Simulation summary

- a-SiO₂ with 4.1 surface OH sites per nm², band of the antisymmetric C-H stretch of CH3 bonded to C (2 modes per cell) at the reacting site after the step O-H* + SiMe3(OEt) → O-SiMe2(OEt)* + CH4, 1.5 nm² per periodic cell: r2SCAN+rVV10 (remark: one small patch, and a learned potential made the glass; the product may have lower forms) mean length of the stretching bonds 1.092 Å, Cartesian force constant between the bond's two atoms (along the bond) 30.1 eV/Å²
- hydroxylated monoclinic HfO₂(001) (bridging OH density 7.6 nm⁻²), band of the O-H stretch of OH bonded to two Hf (one mode per cell) at the reacting site before the step O-H* + (O)2HfCl2* → (O)3HfCl* + HCl (earlier: HfCl4 binds at O-H and loses Cl as HCl, then the grafted group loses Cl as HCl to another O-H; one surface proton had also moved), 1.1 nm² per periodic cell: r2SCAN+rVV10 mean length of the stretching bonds 0.961 Å, Cartesian force constant between the bond's two atoms (along the bond) 49.5 eV/Å²
- amorphous InGaZnO4 with 6.9 OH per nm², band of the O-H stretch of OH bonded to Ga (one mode per cell) at the reacting site before the step O-H* + TiCl4 → O-TiCl3* + HCl, 1.2 nm² cell: rev-vdW-DF2 (remark: one small patch, and a learned potential made the glass) mean length of the stretching bonds 0.973 Å
- (0001)-oriented β-Si₃N₄ with 6.0 NH₂ and 6.0 NH surface species per nm², band of the symmetric C-H stretch of CH3 bonded to N (2 modes per cell) at the reacting site after the step N-Hf(NH2)(NMe2)2* + NH3 → N-Hf(NH2)2(NMe2)* + HNMe2 (earlier: Hf(NMe2)4 binds at N-H and loses NMe2 as HNMe2, then NH3 replaces the grafted group's NMe2 with NH2, releasing HNMe2), 1.5 nm² per periodic cell: r2SCAN+rVV10 (remark: the product may have lower forms) mean length of the stretching bonds 1.104 Å, Cartesian force constant between the bond's two atoms (along the bond) 26.5 eV/Å²